Computed values

Crystal & Symmetry & Case & Theory & Remark & Result \\
\hline
boron arsenide & #216 & Be_i at the 30° B-core Shockley partial, Burgers vector 1/6⟨112⟩, line along ⟨110⟩, glide plane (111), core structure: glide set, with its core atoms paired along the line, one defect per 13.5 Å of line & DFT (r2SCAN) & - & distance from Be to its nearest atom (at the core, charge 0) 2.15 Å; Löwdin charge of Be (at the core, charge 0) 1.38 e; distance of its best site from the core's centre (charge 0) 3.0 Å; excess Voronoi volume of its best site in the clean core (charge 0) 3.0 % \\
indium gallium zinc oxide & #160 & W atom occupying an In lattice site, ordered model, q = +2, 1 unpaired electron(s), no phonon–free-carrier scattering, direction-averaged & HSE06 (partly with r2SCAN force constants) + T-matrix and Boltzmann transport & the same calculation in r2SCAN missed its lab check on dopants that give free carriers; the defect's scattering is probably a little low; leaves out scattering by the defect's spin or reorientation; the change in the bonds probably reaches beyond the atoms calculated; the real, disordered material conducts heat much less well & threshold defect concentration (lowering the lattice thermal conductivity at 300 K by 10%) 3e+19 cm⁻³; threshold defect concentration (lowering the lattice thermal conductivity at 300 K by 50%) 6.8e+20 cm⁻³ \\
β-Si$_{3}$N$_{4}$(0001) termination carrying 6.0 OH + 6.0 NH per nm² & - & Al atom (bonded to 3 Cl, and to O of the surface) of intact adsorbed AlCl3, adsorption density 0.67 nm⁻² & PBEsol ΔSCF on r2SCAN+rVV10 geometries & not checked against measurements; the surface is metastable, as it has a lower form; a bond of the surface opens & core-level Al 2p3/2 binding-energy shift (relative to Al bonded to 3 Cl in gaseous AlCl3) -2.28 eV \\
clean NiSi(010) (Pnma setting, b the shortest axis) & - & surface Ni atom (bonded to 5 Si, and to Mg of the adsorbate; 0.1 Å below the adsorbate-free surface's top heavy atom) beside adsorbed MgCp2 (with a ligand detached from its metal), adsorption density 0.89 nm⁻² & r2SCAN+rVV10 & the thin slab distorts; the surface is metastable, as it has a lower form; partly dissociated, with a bond stretched by over 18%; at best metastable, as a reacted form is lower & shortest bond length Ni-Si 2.27 Å; longest bond length Ni-Si 2.64 Å; bond length Ni-Mg (to the adsorbate) 2.65 Å \\
a-InGaO (In:Ga = 2:1) & - & In atom (bonded to 5 O; 3.84 Å from the defect) at an O vacancy holding one H (charge -1; as H on metal; the missing O was bonded to 2 In and 1 Ga; nearest metals In at 1.6 Å, Ga at 1.8 Å, In at 2.2 Å, In at 3.5 Å and In at 3.5 Å) & HSE06 on r2SCAN geometries & such values missed their lab check, which had only other elements; a learned potential made the glass; it may ionize in a larger cell; metals trap two of the electrons, and in HSE06 such forms are almost never as stable as charge +1 & quadrupole coupling C_Q of ¹¹⁵In 191 MHz \\
amorphous SiO$_{2}$ surface with OSiMe3 and OH densities of 2.1 and 2.1 nm⁻², respectively & - & C atom (in C2H4O; bonded to 3 H and C) of reacted MeCHO (turned into C3H7O (with CH3 from the slab, on Si)), adsorption density 0.69 nm⁻² & r2SCAN on r2SCAN+rVV10 geometries & one small patch, and a learned potential made the glass; the surface is metastable, as it has a lower form; other products may be lower & Bader charge of C (ground state) 0.05 e; Bader charge of C (with the core hole, counting its charge) -1.10 e; adsorbate's gain of Bader electrons with the core hole (which overstates the charge transfer) 0.23 \\
a-GaZnO (Ga:Zn = 1:2) & - & O atom (bonded to 1 Ga and 3 Zn; 2.81 Å from the defect) at an O vacancy holding one H (charge +1; as H on metal; the missing O was bonded to 4 Zn; nearest metals Zn at 1.7 Å, Zn at 2.0 Å, Zn at 2.2 Å, Zn at 2.7 Å and Zn at 3.2 Å) & LAK on r2SCAN geometries & such values missed their lab check; a learned potential made the glass & quadrupole coupling C_Q of ¹⁷O -3.08 MHz \\
hydroxylated α-Al2O3(0001), with 15.3 bridging OH per nm² & - & reaction O-SiH2(NEt2)* + H2O → O-SiH2(OH)* + HNEt2 (co-reactant's ligand exchange; following O-H* + SiH2(NEt2)2 → O-SiH2(NEt2)* + HNEt2; the grafted Si is bonded to one O of the surface), 1.37 nm² cell & RPBE//r2SCAN+rVV10 & r2SCAN+rVV10 missed its lab check on barriers; a higher saddle may lie on the way & activation barrier (from the adsorbed state) 1.73 eV; transition-state energy (relative to the separated reactants) 1.52 eV; reverse barrier (from the adsorbed products) 2.01 eV \\
pristine tungsten (110) substrate & - & C atom (in C8H23N4Ti; bonded to 2 H and N, and to 3 W of the surface; one of 2 alike) of reacted Ti(NMe2)4 (split into C8H23N4Ti (on W) and H (on W)), adsorption density 0.88 nm⁻² & RPBE ΔSCF on r2SCAN+rVV10 geometries & not checked against measurements; other products may be lower & core-level C 1s binding-energy shift (relative to C bonded to 3 H and N in gaseous Ti(NMe2)4, a mean over 8 such atoms, after adding the adsorbate-free surface's work function) -0.60 eV \\
C-type yttrium oxide & - & Al atom occupying an Y lattice site, charge +1, spin 1/2, on the Y site with 6 O at a mean 2.28 Å, about C1 symmetry, nucleus: O with 1 Al at 1.88 Å and 3 Y at 2.40 to 2.54 Å, 2.96 Å from the atom with the most spin & r2SCAN on HSE06 geometries & in a test radical the isotropic part was over 25% off the all-electron value & isotropic ¹⁷O hyperfine coupling a -4.98 MHz; axial ¹⁷O hyperfine coupling b (A∥ = a + 2b) -7.52 MHz \\
MgCl2(10-14) & - & ligand transfer Cl* + Si(CH3)3(NMe2) → NMe2* + SiCl(CH3)3, which hands NMe2 to a top Mg atom (originally bonded to 5 Cl), 1.56 nm² cell & r2SCAN+rVV10 & - & Bader charge of the reacting Cl atom at the transition state -0.84 e; Bader charge of the reacting Si atom at the transition state 2.86 e; Bader charge of the reacting N atom at the transition state -1.29 e \\
the reaction CH3CH2I* → CH2CH2I* + H* on Rh(111) precovered with 1.9 (EtCp) per nm² & - & 1.57 nm² cell & optB88-vdW//rev-vdW-DF2 & the same calculation in rev-vdW-DF2 missed its lab check on clean surfaces' barriers; the barrier may be too high, as the path starts above the reactants' lowest state; any barrier to entering the layer is left out; only an estimate, as no saddle converged; a reactant or product has no intact minimum; further bonds break past the saddle & energy of the transition state relative to the gas-phase reactant -0.07 eV \\